First-principles data

Si, interstitial Ru, defect charge 0, spin quantum number 1, point symmetry close to -43m (Td)
functional: DD-PBE0 on HSE06 geometries
total spin population on the Ru atoms: 0.93 electrons
total spin population on the Si atoms: 1.07 electrons